Simulation summary

At the PBEsol level, As at the Si position in NiSi2 (Fm-3m, #225) (1/16 substitution) shows a substitution energy E_sub of 0.85 eV.
According to PBEsol, Co at the Ni position in Ni2ThB2C (I4/mmm, #139) (1/10 substitution) has a substitution energy E_sub of 0.04 eV.
At the rev-vdW-DF2 level, Ta at the W position in MoWS3Se (P3m1, #156) (1/4 substitution) shows a substitution energy E_sub of -0.80 eV.
At the SevenNet-0+D3(BJ) (machine-learned potential) level, B at the Ge position (6-fold site) in ordered Ge1.5Si1.5N4 (Imm2, #44) (1/6 substitution) shows a substitution energy E_sub of 0.99 eV.